At the DFT-PBEsol level, MgY2O4 (Fd-3m) shows a frequency of the lowest Γ-point optical mode (negative values denote imaginary frequencies) of 63.28 cm⁻¹, a mean high-frequency relative permittivity of 3.766, a zero-frequency electronic refractive index (directional average) of 1.941 and a birefringence (ne − no) of 0.000. At the DFT-HSE06 level, tetragonal Ag2Zn (I4/mmm, No. 139) (+2.4% isotropic strain within the (100) plane) shows a volume per atom of 16.8 Å³ per atom.